DFT results

Task: estimate the r2SCAN result for Hf2SiP3 [P-4m2].
Answer: minimum Si–P interatomic distance 2.48 Å and minimum Hf–P interatomic distance 2.66 Å

Task: estimate the r2SCAN result for KBaRhO3 [C2/m].
Answer: absolute value of the nuclear quadrupole coupling constant of barium 28.1 MHz, highest ν_NQR(Ba) 15.5 MHz, principal EFG component V_zz at the Rh site -9.80 ×10²¹ V/m² and EFG asymmetry (Rh) 0.73

Task: estimate the r2SCAN+rVV10 result for C8H10K2O10 [P21/c].
Answer: average Bader volume per K atom 19.1 Å^3, average Bader volume per H atom 3.2 Å^3, average Bader volume per C atom 6.1 Å^3 and average Bader volume per O atom 17.0 Å^3

Task: estimate the r2SCAN+rVV10 result for Ba2Se3 [C2/m].
Answer: elastic modulus c11 65.4 GPa, elastic modulus c12 16.4 GPa, elastic modulus c13 36.5 GPa, elastic modulus c22 85.9 GPa, elastic modulus c23 10.5 GPa and elastic modulus c33 72.5 GPa

Q: What does HSE06 give for K2NaSb [P63/mmc]?
A: The computed E_g^dir is 1.00 eV, the computed SOC-corrected band gap is 0.82 eV and the computed direct band gap with SOC is 0.82 eV.

Task: estimate the HSE06 result for Fe15Ge8O36 [P-1].
Answer: computed E_g^dir 1.44 eV

Q: What does HSE06 give for CsCoRhCl6 [C2]?
A: The magnitude of the largest Co magnetic moment within atomic spheres is 2.69 μB.

Q: What does r2SCAN give for BaCu2As2 [P4/mmm]?
A: The imaginary part of the interband dielectric function at 3 eV is 8.5 and the imaginary part of the interband dielectric function at 5 eV is 8.3.

Q: What does r2SCAN+rVV10 give for CsTlTcCl6 [P-31c]?
A: The effective mass of electrons is 14.00 mₑ.

Q: What does r2SCAN give for SrPdSn2Ge [I4mm]?
A: The number of electrons in occupied 4d states per Pd atom is 9.4, the band center ε_4d − E_F of occupied Pd states is -3.69 eV, the number of electrons in occupied 5s states per Sn atom is 1.5, the band center ε_5s − E_F of occupied Sn states is -7.17 eV, the number of electrons in occupied 5p states per Sn atom is 2.7 and the band center ε_5p − E_F of occupied Sn states is -3.25 eV.

Q: What does r2SCAN give for MgTiPd2Al2 [P-3m1]?
A: The average Bader volume per Mg atom is 5.6 Å^3, the average Bader volume per Ti atom is 11.5 Å^3, the average Bader volume per Pd atom is 28.6 Å^3 and the average Bader volume per Al atom is 10.5 Å^3.

Q: What does r2SCAN give for Y2MgPt2 [Immm]?
A: The minimum Mg–Pt interatomic distance is 2.71 Å and the minimum Y–Pt interatomic distance is 2.93 Å.